Simulation summary

vdW-DF3-opt2 predicts that N<sub>4</sub>TiW<sub>2</sub>Zr [P3m1] has a formation enthalpy of -1.0 eV per atom. r2SCAN meta-GGA predicts that Cd<sub>2</sub>F<sub>6</sub>Mg [P-31m] has a formation enthalpy of -2.9 eV per atom. DFT (PBEsol) predicts that GeIrMn<sub>2</sub> [P4/mmm] has a formation enthalpy of -0.2 eV per atom. optB88-vdW gives CsCaP [P-62m] a formation enthalpy of -0.4 eV per atom.